Simulation summary

Task: estimate the r2SCAN+rVV10 result for AuH3Na (P-1).
Answer: average QTAIM atomic volume of Na 9.4 Å³, average QTAIM atomic volume of Au 29.2 Å³ and average QTAIM atomic volume of H 9.0 Å³

Q: What does r²SCAN give for BaAg2PbF8 (I-4)?
A: The average QTAIM atomic volume of Ag is 22.2 Å³, the average QTAIM atomic volume of Ba is 24.0 Å³, the average QTAIM atomic volume of Pb is 12.3 Å³ and the average QTAIM atomic volume of F is 14.4 Å³.

Task: estimate the r²SCAN result for BaIn2Zn2 (P4/nmm).
Answer: average QTAIM atomic volume of Ba 28.0 Å³, average QTAIM atomic volume of Zn 21.7 Å³ and average QTAIM atomic volume of In 28.1 Å³

Q: What does r²SCAN give for La4Ru2Pd (Fdd2)?
A: The average QTAIM atomic volume of La is 24.0 Å³, the average QTAIM atomic volume of Ru is 29.9 Å³ and the average QTAIM atomic volume of Pd is 29.7 Å³.

Q: What does r2SCAN+rVV10 give for Ag3(PF6)F2 (C222)?
A: The average QTAIM atomic volume of Ag is 21.8 Å³, the average QTAIM atomic volume of P is 2.1 Å³ and the average QTAIM atomic volume of F is 13.8 Å³.

Q: What does r2SCAN+rVV10 give for KRb2Se4Ta (I-42m)?
A: The average QTAIM atomic volume of Rb is 29.0 Å³, the average QTAIM atomic volume of K is 23.1 Å³, the average QTAIM atomic volume of Ta is 16.2 Å³ and the average QTAIM atomic volume of Se is 43.1 Å³.

Task: estimate the r²SCAN result for PdCd2In (P63/mmc).
Answer: average QTAIM atomic volume of Pd 20.2 Å³, average QTAIM atomic volume of Cd 19.9 Å³ and average QTAIM atomic volume of In 20.9 Å³

Task: estimate the r²SCAN result for GeSbSc2 (Cmcm).
Answer: average QTAIM atomic volume of Sc 12.2 Å³, average QTAIM atomic volume of Ge 28.2 Å³ and average QTAIM atomic volume of Sb 36.4 Å³

Q: What does r²SCAN give for Ca2Ni2Zn (C2/c)?
A: The average QTAIM atomic volume of Ca is 14.4 Å³, the average QTAIM atomic volume of Ni is 22.1 Å³ and the average QTAIM atomic volume of Zn is 21.9 Å³.

Task: estimate the r2SCAN+rVV10 result for C8H5ClN4 (P-1).
Answer: average QTAIM atomic volume of C 8.6 Å³, average QTAIM atomic volume of H 5.8 Å³, average QTAIM atomic volume of N 15.2 Å³ and average QTAIM atomic volume of Cl 30.0 Å³

Q: What does r²SCAN give for Ba3F10Pa (Cmcm)?
A: The average QTAIM atomic volume of Ba is 23.9 Å³, the average QTAIM atomic volume of Pa is 16.0 Å³ and the average QTAIM atomic volume of F is 14.8 Å³.

Q: What does r²SCAN give for Al8Cu3La3 (Immm)?
A: The average QTAIM atomic volume of La is 22.7 Å³, the average QTAIM atomic volume of Cu is 21.2 Å³ and the average QTAIM atomic volume of Al is 18.4 Å³.

Q: What does r²SCAN give for GaNb4Si (P4/mcc)?
A: The average QTAIM atomic volume of Nb is 16.6 Å³, the average QTAIM atomic volume of Ga is 16.9 Å³ and the average QTAIM atomic volume of Si is 16.5 Å³.

Q: What does r²SCAN give for AgO2Sr (P4/mmm)?
A: The average QTAIM atomic volume of Ag is 16.7 Å³, the average QTAIM atomic volume of Sr is 16.1 Å³ and the average QTAIM atomic volume of O is 13.2 Å³.

Task: estimate the r2SCAN+U result for Fe2NiO24P6V3 (P1).
Answer: average QTAIM atomic volume of Ni 8.4 Å³, average QTAIM atomic volume of Fe 10.9 Å³, average QTAIM atomic volume of V 6.8 Å³, average QTAIM atomic volume of P 2.8 Å³ and average QTAIM atomic volume of O 14.9 Å³

Task: estimate the r²SCAN result for AgIrSc2 (Fm-3m).
Answer: average QTAIM atomic volume of Sc 10.6 Å³, average QTAIM atomic volume of Ir 29.0 Å³ and average QTAIM atomic volume of Ag 21.7 Å³